First-principles data

NaTl2AgSe2 in Ibam, orthorhombic was studied in r2SCAN+rVV10, where its nearest-neighbour bond length d(Ag–Se) equals 2.77 Å, its nearest-neighbour bond length d(Na–Se) equals 2.86 Å and its nearest-neighbour bond length d(Tl–Se) equals 3.22 Å. Cs2TmTe3O12 in R-3m, rhombohedral was studied in DFT (r2SCAN), where its atomic volume equals 16.0 Å3/atom. Within r2SCAN+rVV10, Hf2AsSe2 in R-3m, rhombohedral is found to have a nearest-neighbour bond length d(Hf–Se) of 2.67 Å and a nearest-neighbour bond length d(Hf–As) of 2.69 Å. MoCr2PtN in P4/mmm, tetragonal was studied in DFT (r2SCAN), where its 2p-projected electron count per N site in the occupied bands equals 4.1 and its centroid of the occupied N 2p PDOS (EF = 0) equals -6.42 eV. Within DFT (r2SCAN), Sr3CaCu in P21/m, monoclinic is found to have a net magnetic moment μ of 0.07 Bohr magnetons per atom. Within DFT (r2SCAN), WMn2B4 in Immm is found to have a shear modulus μ of 210 GPa, an E-modulus of 502 GPa, a Poisson's ratio σ of 0.19, a mass density of 9.37 g/cm^3, an inverse volume compressibility of 273 GPa and a Ranganathan–Ostoja-Starzewski anisotropy index of 0.04. Within r2SCAN+rVV10, Cs2Ag2ZrS4 in C222 is found to have a ΔEf of -1.23 eV atom⁻¹. TaNb14Pd in Cmmm, orthorhombic was studied in DFT (r2SCAN), where its calculated bandgap equals 0.00 eV. Within r2SCAN+rVV10, Li2Ba2ThS5 in C2/m, monoclinic is found to have a C11 of 67.4 GPa, a C12 of 34.9 GPa, a C13 of 27.7 GPa, a C22 of 105 GPa, a C23 of 28.9 GPa and a C33 of 60.6 GPa. ScMoMn4 in F-43m was studied in DFT (r2SCAN), where its bulk elastic modulus equals 88 GPa. Within DFT (r2SCAN), YRu2RhB in P4/mmm, tetragonal is found to have a 2p-projected electron count per B site in the occupied bands of 2.4 and a centroid of the occupied B 2p PDOS (EF = 0) of -3.95 eV. Within DFT (r2SCAN), ErCd2 in P6/mmm, hexagonal is found to have an Er-5d N(EF) per eV per Er atom of 1.29 and a Cd-4d N(EF) per eV per Cd atom of 0.016. Within DFT (r2SCAN), Y3AgAu2In3 in P-62m, hexagonal is found to have a plasma frequency of 3.53 eV, an rms Fermi velocity ⟨v_F²⟩^(1/2) of 5.87 ×10⁵ m/s, a ρλ of 24.1 ×10⁻¹⁶ Ω m², a lowest free-carrier plasma energy of 2.01 eV, an ωp,max of 5.41 eV and a resistivity–mean free path product along the best axis of 10.9 ×10⁻¹⁶ Ω m². Sr4AgSn3 in Pmm2, orthorhombic was studied in DFT (r2SCAN), where its plasma frequency equals 2.07 eV, its rms Fermi velocity ⟨v_F²⟩^(1/2) equals 3.80 ×10⁵ m/s, its ρλ equals 48.1 ×10⁻¹⁶ Ω m², its lowest free-carrier plasma energy equals 0.94 eV, its ωp,max equals 2.71 eV and its resistivity–mean free path product along the best axis equals 28.3 ×10⁻¹⁶ Ω m². MgZr4Au5 in P4/mmm, tetragonal was studied in DFT (r2SCAN), where its plasma frequency equals 5.79 eV, its rms Fermi velocity ⟨v_F²⟩^(1/2) equals 5.93 ×10⁵ m/s, its ρλ equals 9.29 ×10⁻¹⁶ Ω m², its lowest free-carrier plasma energy equals 4.90 eV, its ωp,max equals 6.19 eV and its resistivity–mean free path product along the best axis equals 7.91 ×10⁻¹⁶ Ω m². Within r2SCAN+U, Cr2TiO5 in Cmcm, orthorhombic is found to have a fully spin-polarised energy range at the top of the valence band of 1.97 eV and a spin splitting between the conduction band edges of 0.08 eV.